DFT results

Formula; System; Functional; WBI(Rh–NH3); Wiberg index for the rhodium–hydroxide bond; Smallest Wiberg bond order among the Rh–OH2 bonds; max. WBI(Rh–OH2)
aqueous [Rh(NH3)(OH)(H2O)4]²⁺; octahedral, singlet; ωB97M-V/SMD//B3LYP-D4 with no outer waters; 0.52; 0.60; 0.24; 0.34